Calculated properties

| Compound | Symmetry | System | Functional | Result | lab value |
|---|---|---|---|---|---|
| HgAg2SiSe3S | Cm, monoclinic | - | r²SCAN | high-frequency dielectric constant ε_∞ (r2SCAN) 8.11 | - |
| Bi4AuCu2ThLaBa | Cc, monoclinic | - | r²SCAN | calculated energy gap 0.50 eV | - |
| InIrS3 | R-3 | temperature: 300 | Boltzmann equation in r2SCAN+rVV10 | direction-averaged lattice thermal conductivity κ_L at 300 K from dispersion-corrected r2SCAN 8.9 W m-1 K-1; lowest principal lattice thermal conductivity at 300 K from the phonon Boltzmann equation with r2SCAN force constants 5.94 W m-1 K-1; ratio of maximum to minimum directional lattice thermal conductivity at 300 K from the Boltzmann transport equation with the r2SCAN functional 1.74; mean fractional phonon linewidth at T = 300 K from r²SCAN Boltzmann transport calculations 0.80 %; proportion of κ_L due to wave-like phonon tunnelling at 300 K (Boltzmann equation, r2SCAN) 1.00 % | - |
| Ga7GeAs3S4 | Pm, monoclinic | wavelength: 530, thickness: 600, diameter: 10, bias: 0.5, gap: HSE06, bands: semilocal | AMSET (on r2SCAN's bands) | photodiode electron mobility μ_n 831.0 cm2/V·s; hole mobility in the photodiode 166.9 cm2/V·s | - |
| fluorite-type PtAl2 | Fm-3m | (110) surface | r²SCAN | surface energy per unit area 1.50 J/m² | - |
| ScS | P63/mmc | - | r²SCAN | crystallographic density D_x 3.60 g/cm3; energy relative to the most stable decomposition products 19 meV atom⁻¹; cohesion energy 5.60 eV per atom; DOS(E_F) 0.57 per eV per atom | ScS (NaCl type, Fm-3m): density = 3.66 g/cm³ (298 K) |
| GaSi4C4N | R3m | temperature: 300 | Boltzmann equation in r2SCAN | direction-averaged lattice contribution to the thermal conductivity at 300 K from Boltzmann transport theory at the r2SCAN level 169.62 W m-1 K-1; lowest directional κ_L at 300 K (r2SCAN) 76.1 W m-1 K-1; ratio of maximum to minimum directional lattice thermal conductivity at 300 K from the Boltzmann transport equation with the r2SCAN functional 2.84; mean fractional phonon linewidth at T = 300 K from r²SCAN Boltzmann transport calculations 0.19 %; proportion of κ_L due to wave-like phonon tunnelling at 300 K (Boltzmann equation, r2SCAN) 0.05 % | - |
| GeW18O38 | P3, trigonal | temperature: 300, grain: 50 | r2SCAN+U | four-phonon contribution to the total scattering rate of heat-carrying phonons at 300 K (BTE, r2SCAN+U) 1.1 %; mean free path at which the normalized cumulative κ_ph reaches 0.5 at 300 K in r²SCAN+U BTE calculations 237.1 nm; fraction of bulk lattice thermal conductivity retained at a grain size of 50 nm (300 K, r2SCAN+U) 24 % | - |